We ran PBEsol on Mn$_{3}$PtNi$_{2}$Sb$_{3}$ in P3m1 (biaxial ε$_{∥}$ = -2%, (0001) plane) and found that its strain along the (0001) plane normal is 2.046 %.
We ran rVV10 on Ge$_{2}$V$_{2}$Te$_{5}$ in P$\bar{3}$m1 (biaxial ε$_{∥}$ = -0.5%, (0001) plane) and found that its strain along the (0001) plane normal is 0.463 %.
When epsilon-Fe (biaxial ε$_{∥}$ = +1%, (0001) plane) is calculated with PBEsol, the strain along the (0001) plane normal is -0.519 %.
We ran PBE on SrCeO3 in P3m1 (+2.4% biaxial strain in the (0001) plane) and found that its strain along the (0001) plane normal is -2.573 %.
We ran PBEsol on LaYO$_{3}$ in P3m1 (biaxial ε$_{∥}$ = +1%, (0001) plane) and found that its strain along the (0001) plane normal is -1.193 %.
We ran PBE on GdH3O3 in P63/m (+0.5% biaxial strain in the (0001) plane) and found that its strain along the (0001) plane normal is -0.335 %.
When Mo2Se3Te in P3m1 (-1.2% biaxial strain in the (0001) plane) is calculated with PBE+D3(BJ), the strain along the (0001) plane normal is 0.512 %.
When HfTi$_{4}$N$_{5}$ in R$\bar{3}$m (biaxial ε$_{∥}$ = +1%, (0001) plane) is calculated with PBEsol, the strain along the (0001) plane normal is -0.750 %.